Simulation summary

crystal  symmetry  functional  result
ScIn3N4  Pm-3m  DFT (PBE)  highest zone-centre vibration of the computed cell 471.3 cm⁻¹; energy of mixing from ScN and InN in the Fm-3m structure 55.40 meV/atom
GaInAg2Se4  I-4  DFT (PBE)  highest zone-centre vibration of the computed cell 219.1 cm⁻¹; energy of mixing from AgGaSe2 and AgInSe2 in the I-42d structure 0.810 meV/atom
LaY3Al4O12  Im-3m  SevenNet-0+D3(BJ) (machine-learned potential)  highest zone-centre vibration of the computed cell 808.3 cm⁻¹
ZnCd2S3  C2  DFT (r2SCAN)  highest zone-centre vibration of the computed cell 310.1 cm⁻¹